Computed values

r²SCAN+rVV10//rev-vdW-DF2 gives the surface step Ir(acac)(CO)₂* → Ir(CO)₂* + acac* on the iridium (111) surface predosed with 7.4 O per nm² (1.61 nm² cell, acac: acetylacetonate) (remark: the same calculation in rev-vdW-DF2 missed its lab check on clean surfaces' barriers; the barrier may be far too high, as the path may not begin at the reactant's lowest pose; DFT didn't follow the whole path) an activation barrier from the adsorbed reactant of 1.55 eV, an energy of the transition state relative to the gas-phase reactant of -0.89 eV and an energy of the transition state less that on the clean surface, both relative to the gas of 1.51 eV.

DFT-HSE06 gives B on Si's site next to Si on N's site in beta-Si3N4 (P63/m) (on the N site with 3 Si neighbours at a mean 1.73 Å, net spin 0 μB at charge +2 and 1 μB at charge +1) (remark: such energies were too low in their lab check) a vertical emission energy if radiative (electron capture at charge +2) of 2.64 eV, a vertical photoionization energy (electron release from charge +1) of 5.51 eV, a vertical emission energy if radiative (hole capture at charge +1) of 0.26 eV and a vertical photoionization energy (hole release from charge +2) of 3.13 eV.

DD-PBE0 on r²SCAN+rVV10 geometries predicts that perovskite SrZrO₃ with 1 In and 1 Ta both substituting for Zr per 8 formula units (lowest-energy configuration found, relaxed to zero stress, space group P1̄) (remark: not checked against measurements) has a calculated band gap of 5.09 eV.

rev-vdW-DF2 gives CH₂CHCH adsorbed on Si-terminated IrSi(011) (axes b < a < c) carrying 15.3 preadsorbed Si per nm² (A = 1.57 nm²) (remark: this method missed its lab check on clean surfaces; the surface itself rearranges; an adsorbed state may be short-lived; the layer is metastable) a formation energy (against CH4(g) and H2(g)) of 2.33 eV and a change in adsorption energy from the clean surface (positive if weaker) of -0.04 eV.

r²SCAN on HSE06 geometries predicts that the Ti_Hf–Ga_Hf center in HfZrO₄ (No. 7) (polar orthorhombic phase, Hf and Zr in alternate (001) planes, charge 0, spin 1/2, about C1 symmetry, nucleus: O with 1 Ti at 1.85 Å and 1 Zr at 2.18 Å, with the most spin) (remark: a lower, rearranged state exists) has a quadrupole coupling eQVzz/h of ¹⁷O of -7.29 MHz and a net spin on the atom (in its Voronoi cell) of 0.488 electrons.

r²SCAN-D4//ωB97X-D3(BJ) predicts that the gas-phase protolysis Al(C2H5)I2 + HI → AlI3 + C2H6 has a reaction enthalpy at 298 K of -139.1 kJ/mol.

HSE06//r²SCAN+rVV10 predicts that the removal of one surface atom as SiBr4(g) on Si(111)(2×2) + 11.7 Br/nm², adsorbed on the bare adatom–rest-atom surface (cell area 1.53 nm²) (remark: not checked against measurements; a rebuilt layer, which a real surface needn't reach; an upper bound; this coverage is unstable against its neighbours, or a lower structure was missed) has a removal energy (at the easiest site found, with any ligands taken from the surface) of -0.13 eV.

RPBE//rev-vdW-DF2 gives the reaction SiH3Cl* → SiH3* + Cl* on Si-terminated C54-TiSi2(111) precovered with 3.9 (Cp) per nm² (1.82 nm² cell) (remark: the layer has a lower arrangement that the search missed; the surface itself rearranges; DFT didn't follow the whole path; the clean surface's value is doubtful; the clean surface's cell may differ in width; it binds differently on the clean surface) an energy of the transition state less that on the clean surface, both relative to the gas of 1.10 eV.

r²SCAN+rVV10//rev-vdW-DF2 gives the reaction Rh(EtCp)(chd)* → Rh(chd)* + (EtCp)* on Rh(111) precovered with 7.6 O per nm² (1.57 nm² cell, chd: 1,3-cyclohexadiene) (remark: the same calculation in rev-vdW-DF2 missed its lab check on clean surfaces' barriers; the layer has a lower arrangement that the search missed; counts from the reactant's rearranged layer; the top may be too high, as its layer is in a higher form than the reactant's; the search may have missed a lower arrangement of the layer; the clean surface's value is doubtful; DFT didn't follow the whole path; the slab's lower magnetic state isn't used; it binds differently on the clean surface) an energy of the transition state less that on the clean surface, both relative to the gas of 1.29 eV.

LAK on r²SCAN geometries gives an O atom (bonded to 2 In and 2 Ga; 2.67 Å from the defect) at interstitial H (charge -1; as a hydroxyl; nearest metals In at 2.6 Å, In at 2.6 Å, Ga at 2.7 Å, Ga at 2.8 Å and Ga at 3.0 Å) in amorphous InGaZnO_x (In/Ga/Zn molar ratio 1/2/1) (remark: such values missed their lab check; a learned potential made the glass; metals trap two of the electrons, and in HSE06 such forms are almost never as stable as charge +1; includes a lasting rearrangement of the glass) a quadrupole coupling C_Q of ¹⁷O of -3.79 MHz.

DFT-HSE06 gives Hf_Mo + H adatom pair in a suspended 2H-MoSe₂ monolayer (remark: the same atoms are lower as another defect; such sites, shapes and spins missed their lab check) a Bader charge of the Hf atom (charge 0) of 1.85 e, a distance from the H atom to its nearest neighbour, Se (charge 0) of 1.57 Å, a Bader charge of the H atom (charge 0) of -0.09 e, a net spin moment (charge -1) of 0.0 μB, a distance from the Hf atom to its nearest neighbour, H (charge -1) of 2.04 Å and a Bader charge of the Hf atom (charge -1) of 1.83 e.

r²SCAN+rVV10 on r²SCAN geometries gives cleavage through a sheet of interstitial H in the (0001) plane of Ru (P63/mmc) (5.26 H per nm² or 1 per 3 primitive cells of the plane, neutral cell, cut between atomic planes 2.13 Å apart) (remark: not checked against measurements) a change in the rigid work of separation per H atom (from the pure crystal's) of -1.09 eV, a peak traction (in rigid separation, estimated at r2SCAN's peak opening) of 37.7 GPa and a relative change in the peak traction (from the pure crystal's, estimated at r2SCAN's peak opening) of -10.2 %.

transition-state theory on r²SCAN+rVV10 gives a single Au adatom at a square-microfacet (A-type) step on the Os(0001) surface (remark: this method missed its lab check on barriers; only a scale, as the barrier is under 3 kT) a rate per path of descending the step by a hop (250 °C) of 7.6e+10 s⁻¹ and a rate per path of descending the step by a hop (400 °C) of 1.4e+11 s⁻¹.

ωB97M-V/SMD//B3LYP-D4 predicts that the second transition state in the aqueous oxidation of the Si-H bond of SiH2(GeH3)-H (a cluster model of SiGe) by H2O2 with NH3 (3 further explicit waters, etchant at 1 mol/L, its parts already together, multistep oxidation; at this point: H-O forms, Si-H breaks and O-O breaks) has a Si-H Wiberg bond order (bond to the leaving group) of 0.54, an intrinsic atomic orbital charge on the central Si of 0.69 e and an intrinsic atomic orbital charge on the leaving H of -0.19 e.

PBEsol on r²SCAN geometries gives substitutional Si on the Ir site in amorphous Ir₄₅Ta₅₅ (sample mean, one value per site) (remark: the same calculation in r2SCAN missed its lab check; a learned potential made the glass; only 1 site gave a value; sites were chosen for an easy hop of the host's atom) an activation energy of the vacancy hop relative to Ir's own (barrier difference less binding) of -0.35 eV.

DFT-r2SCAN gives Ni at the coincidence interface of Mo(110) with Ta-terminated WC-type TaN(0001) (one solute atom per 1.05 nm², matched at 15:14 surface cells, rotated by 0.4°, TaN strained by 1.4% and -0.7%) (remark: not checked against measurements; an idealized interface, with no sites tried inside the TaN) a segregation energy from a substitutional site in bulk Mo (negative if bound) (most stable site) of -0.51 eV.

DFT-r2SCAN predicts that Mn on Ga's site at the Ga core of the perfect 60° dislocation in GaAs (F-43m) (Burgers vector 1/2⟨110⟩, line along ⟨110⟩, glide plane (111), core structure: glide set, with a 5/7 ring and a single period, one defect per 16.0 Å of line) has a distance from Mn to its nearest atom (at the core, charge -1) of 2.53 Å, a Löwdin charge of Mn (at the core, charge -1) of 1.08 e, a Hirshfeld moment of Mn (at the core, charge -1) of 4.46 μB, a distance of its best site from the core's centre (charge -1) of 3.5 Å and an excess Voronoi volume of its best site in the clean core (charge -1) of 10.3 %.

DFT-HSE06 predicts that the V_Al–Hf_Al center in theta-Al₂O₃ (most stable geometry for each charge state) (remark: the supercell may bias an open shell's anisotropy; its two charges lie on unlike sites or axes; not checked against measurements) has a transition level above the valence band top at a hydrostatic volume change of -1.5% (-1/-2) of 1.960 eV, a transition level above the valence band top at a hydrostatic volume change of +1.5% (-1/-2) of 2.075 eV, a transition level above the valence band top at -2% biaxial strain in the (001) plane (-1/-2) of 1.651 eV, a transition level above the valence band top at +2% biaxial strain in the (001) plane (-1/-2) of 2.187 eV, a transition level above the valence band top at -1% strain under uniaxial stress along [100] (-1/-2) of 2.063 eV and a transition level above the valence band top at +1% strain under uniaxial stress along [100] (-1/-2) of 1.971 eV.

rev-vdW-DF2 gives the reaction Ta(HN(CH3)2)(N(CH3)2)4(NH)* → Ta(N(CH3)2)4(NH)* + HN(CH3)2* on N-terminated ε-TaN(10-11) (remark: this method missed its lab check) an activation barrier from the adsorbed reactant of 0.17 eV.

a mean-field microkinetic model on r²SCAN+rVV10//rev-vdW-DF2 (worse than guessing on published processes) gives thermal ALD of RhAl on Al/Rh-terminated RhAl(110) from RhCp(CO)2, then AlH3(N(CH3)3) (doses: 10 Pa for 2 s then 100 Pa for 10 s, with 5 s purges) (remark: this model missed its lab check; the model has no sink for the precursor's carbon, so any that stays limits growth; the cycles deposit an excess of the co-reactant's metal, with solid C favoured; the co-reactant alone keeps depositing its own metal) a net Rh growth per cycle (200 °C) of 0.021 atoms/nm².

HSE06 on r²SCAN geometries predicts that an O atom (bonded to 4 Zn at 1.98 to 2.15 Å) in a-InZnO (In:Zn = 1:5) (defect-free, melt-quenched sample 3) (remark: such values missed their lab check; a learned potential made the glass) has a quadrupole coupling C_Q of ¹⁷O of -2.38 MHz.

DFT (LDA) predicts that a bilayer of GaSe-type GaInS2 (S-Ga-In-S from the bottom) on HfSe2 midway between AbC AbbA and AbC BccB stacking (site letters run upward, cations lowercase and anions uppercase, layers constrained to equal in-plane lattice constants) (remark: not checked against measurements) has an energy relative to AbC AbbA stacking of 30.97 meV per unit cell, an interlayer spacing between the facing atomic planes of 3.071 Å and an electrostatic potential step (vacuum above minus below) of -335.1 mV.

G0W0@ωB97X-D3(BJ)//ωB97X-D3(BJ) predicts that gaseous Hdmpd (name: 2,4-dimethyl-1,3-pentadiene) has a binding energy of occupied level 1 (counted from the highest, with levels of like energy grouped) of 8.6 eV, a binding energy of occupied level 2 (counted from the highest, with levels of like energy grouped) of 10.1 eV, a binding energy of occupied level 3 (counted from the highest, with levels of like energy grouped) of 11.7 eV, a binding energy of occupied level 4 (counted from the highest, with levels of like energy grouped) of 12.5 eV, a binding energy of occupied level 5 (counted from the highest, with levels of like energy grouped) of 13.1 eV and a binding energy of occupied level 6 (counted from the highest, with levels of like energy grouped) of 13.7 eV.

ωB97M-V/SMD//B3LYP-D4 predicts that the two-HF pathway for Ga–O cleavage in the Ga(OH)₂(H₂O)-OGa(OH)₂(H₂O) model of Ga₂O₃ in aqueous solution (microsolvated by 3 additional H2O, c(preassociated etchant) = 1 mol/L, entering ligand first adds to the metal center) (remark: this method missed its lab check; includes the metal's uptake of water; the metal may hold too few waters; forms with a further bridge, which can be much lower, were left out) has a Gibbs energy of the reactant complex relative to the separated reactants (25 °C) of -27.8 kJ/mol, a Gibbs energy of the first transition state relative to the separated reactants (Ga-F forms, 25 °C) of -11.7 kJ/mol, a Gibbs energy of the first intermediate relative to the separated reactants (with the bond whole and a new group other than water on the metal, 25 °C) of -54.6 kJ/mol, a Gibbs energy of the second transition state relative to the separated reactants (Ga-F forms, 25 °C) of -35.4 kJ/mol and a Gibbs energy of the third transition state relative to the separated reactants (Ga-O breaks, 25 °C) of -33.4 kJ/mol.

HSE06-D3//r²SCAN+rVV10 predicts that HNMe2 adsorbed on bare Ge(111), with adatoms and rest atoms (2×2) (molecular adsorption, coverage 0.60 nm⁻²) (remark: the same calculation in r2SCAN+rVV10 missed its lab check) has an adsorption energy (negative if bound) of -0.83 eV.

DFT-r2SCAN gives the point defect Naᵢ in GaAl₃P₄ (No. 215) (alloy with an ordered atomic arrangement) a Bader charge of the Na atom (defect charge +1) of 0.78 e.

HISS gives interstitial O near the HfO₂/Ge(001) interface (1.1 Å into the Ge from interface 1, the upper (001) face of Ge against HfO2, bonded to 2 Ge at charge +2, bonded to 1 Ge + 1 Hf at charge -2) (remark: one site in one model; includes a wider rearrangement of the stack; not converged with the cell's size; the same calculation in HSE06 missed its lab check) an effective correlation energy U (charge +1) of -0.56 eV.

DFT-r2SCAN gives P trapped at a vacancy of Ti in Ti2N (P42/mnm) (P next to 5 Ti and 1 N, host N displaced off the lattice sites) a Bader charge of P of -1.70 e and a Bader volume of P of 23.2 Å³.

HSE06-D3(BJ)//r²SCAN+rVV10 predicts that the etch step *TiF + *O + HF(g) + H2O(g) → *TiF-F + *O-H + H2O(g) (HF splitting its H-F bond over TiF and O, with H2O as the proton's relay) on fluorinated (110) surface of rutile TiO₂ carrying 5.2 F/nm² in terminal positions and 5.2 F/nm² in bridging positions (cell area 1.15 nm²) (remark: not checked against measurements; sensitive to the slab's thickness; the surface is metastable, as it has a lower form) has a co-adsorption energy of both molecules before reaction (negative if bound) of -0.77 eV and a reaction energy (from the separated reactants to the separated products) of 0.88 eV.

DFT-r2SCAN predicts that an O atom (bonded to 2 Ga and 1 Zn at 1.86 to 2.12 Å) in amorphous Ga-Zn oxide (Ga:Zn = 2:1) (defect-free, quenched sample 7) (remark: such values missed their lab check; a learned potential made the glass) has a quadrupole coupling C_Q of ¹⁷O of 4.35 MHz and a field-gradient asymmetry η of 0.69.

DFT-r2SCAN predicts that an In atom (bonded to 5 O; 2.74 Å from the defect) at an O vacancy holding one H (charge -1; as H on metal; the missing O was bonded to 1 Ga and 3 Zn; nearest metals Zn at 1.6 Å, Zn at 1.8 Å, Ga at 1.9 Å, Zn at 2.0 Å and In at 3.4 Å) in non-crystalline InGaZnO₄ (remark: such values missed their lab check, which had only other elements; a learned potential made the glass; metals trap two of the electrons, and in HSE06 such forms are almost never as stable as charge +1) has a quadrupole coupling C_Q of ¹¹⁵In of 219 MHz and a field-gradient asymmetry η of 0.46.

ωB97M-V//ωB97X-D3(BJ) predicts that the product complex of the gas-phase protolysis Cu(hfac)(cod) + HI → Cu(cod)I + Hhfac (singlet; Hhfac: hexafluoroacetylacetone (enol), cod: 1,5-cyclooctadiene, hfac: hexafluoroacetylacetonate) (remark: not checked against measurements) has an enthalpy at 298 K relative to the separated reactants of -49.5 kJ/mol.